DFT results

Formula	Space group	Case	Functional	Remark	Result	experiment
C4GeHfZr2	P3m1, #156	-	HLE17	doubtful	m_e* 0.62 mₑ	-
AlCInSc2	P4/mmm, #123	-	PET-OMAD-S (machine-learned potential)	-	C44 84.99 GPa; Poisson's ratio (Hill) 0.209; polycrystalline longitudinal sound velocity 6.532 km s⁻¹; transverse wave speed c_T in a polycrystalline solid 3.963 km s⁻¹; Debye temperature from elastic constants 510.3 K	-
LiSbTe2	P4mm, #99	-	TASK	-	computed band-gap energy 0.00 eV	-
CSi6Sn3	Imm2, #44	(001)-plane biaxial strain: +1%	HSE	-	computed band-gap energy 0.00 eV	-
HfO6SiSn2	R3, #146	-3% (0001) biaxial strain, out-of-plane dimension fixed	evGW0@r²SCAN	-	computed band-gap energy 2.85 eV	-
C6Mo3Si2Ti	P3m1, #156	-	MACE-MPA-0 (machine-learned potential)	without LO-TO splitting	highest optical phonon frequency at Γ 653 cm-1	-
Lu5O12TlW	P1, #1	-	GGA-PBEsol	-	Hill shear modulus 66.34 GPa; E_VRH 173.6 GPa; Poisson's ratio (Hill) 0.308; polycrystalline longitudinal sound velocity 4.913 km s⁻¹; transverse wave speed c_T in a polycrystalline solid 2.586 km s⁻¹	-
wurtzite boron nitride	-	under uniaxial strain of -1.2% in the [11-20] direction	HSE	-	computed band-gap energy 6.44 eV	unstrained BN (hexagonal (α-BN), P63/mmc): band gap = 6.0 eV (approximate)
AlBiLiO6Sc	R3, #146	under uniaxial strain of -1.5% in the [1-100] direction	AM05	-	V/N 11.1 Å³ per atom	-
PtRhSi	F-43m, #216	-	r²SCAN	-	total EPC strength λ 0.166; electron mean free path at 300 K 29.41 nm	-
MoNTa	P4/nmm, #129	-	PET-MAD-S 1.6 (machine-learned potential)	-	E_f -0.89 eV/atom	-
GePt3Y	P4mm, #99	-	WC	-	DOS within ~0.2 eV of E_F 0.420 states/eV per atom	-
Ca2EuLa3Zn3In3	Imm2	-	GGA-PBEsol	-	mean Eu–neighbor distance (8 nearest neighbors) 3.318 Å	-
Ca2N2S	C2/c, #15	under uniaxial strain of -0.8% in the [010] direction	SevenNet-l3i5 (machine-learned potential)	-	energy difference ΔE with respect to the unstrained lattice 0.128 meV per atom; tension-positive uniaxial stress -0.290 GPa	-
Al3Mg3O2SSb3	Cm, #8	-	r²SCAN	doubtful: the cell's symmetry or starting geometry may have kept it from a lower structure; without LO-TO splitting	highest optical phonon frequency at Γ 620 cm-1	-
Ca3Se2Te	P-3m1, #164	-	PET-OMat-S+D3(BJ) (machine-learned potential)	-	softest optical mode frequency at q = 0 (negative if unstable) 84.51 cm-1	-
Ga2N5Sc3	R-3m, #166	in the Sc3In2N5 lattice	r²SCAN0	-	computed band-gap energy 3.07 eV	-
CrMo3Ru2	R-3m, #166	-	vdW-DF2	doubtful	DOS within ~0.2 eV of E_F 0.801 states/eV per atom	-
Ga7P5Sb2	R3m, #160	-	PBEsol+D3	doubtful: it includes the strain energy of another functional's geometry	E_f -0.25 eV/atom	-
copper germanium telluride	Imm2, #44	-	r²SCAN	-	softest optical mode frequency at q = 0 (negative if unstable) 48.70 cm-1	-
SSeZr	P63mc, #186	-	LDA	-	V/N 22.6 Å³ per atom	-
Ba2Ca2OP2	I4/mmm, #139	-	r²SCAN-L	-	hole effective mass (harmonic mean over directions) 0.348 mₑ	-
CoGe2Hf	P4/nmm, #129	-	WC	-	DOS within ~0.2 eV of E_F 0.534 states/eV per atom	-
CaGe2NiRu	I-4m2, #119	-	GGA-PBEsol	-	C33 167.9 GPa; C44 62.39 GPa; Drude ħω_p (rms average over x, y and z) 3.988 eV; ħω_p,ab 3.672 eV; Drude plasma energy ħω_p along the c axis 4.554 eV; orientation-averaged ρλ product 16.97 10⁻¹⁶ Ω m²	-
Ni3Si	Fm-3m	-	RPA@PBEsol	doubtful: it includes the strain energy of another functional's geometry	E_f -0.31 eV/atom	Ni3Si (Pm-3m): formation enthalpy = -149 kJ/mol (298 K)
CCl2F2	Fdd2	at 1.5 GPa	r²SCAN+D3(BJ)	-	V/N 17.2 Å³ per atom	-
CdGaSbTe	R3m	+2.25% biaxial strain in the (0001) plane	LDA	-	V/N 31.1 Å³ per atom	-
Cr4Zn	I4/m, #87	-	HSE	-	E_f 1.02 eV/atom	-
rock-salt tantalum carbide	Fm-3m, #225	-	r²SCAN-L	-	DOS within ~0.2 eV of E_F 0.317 states/eV per atom; ⟨v_F⟩ 9.433 10⁵ m/s	-
PbSbTi2Zr2	I4mm, #107	-	r²SCAN	without LO-TO splitting	highest optical phonon frequency at Γ 289 cm-1	-
S2Sc2Te	Immm, #71	-	GGA-PBEsol	-	hole effective mass (harmonic mean over directions) 0.247 mₑ; Hill shear modulus 32.25 GPa; E_VRH 80.49 GPa; Poisson's ratio (Hill) 0.248; polycrystalline longitudinal sound velocity 4.988 km s⁻¹	-
Ba2CaPbTe4	P2/m, #10	-	SevenNet-l3i5 (machine-learned potential)	without LO-TO splitting	highest optical phonon frequency at Γ 144 cm-1	-